Calculated properties

La3YO6 (Ia-3) | r2SCAN | static dielectric constant: 16.4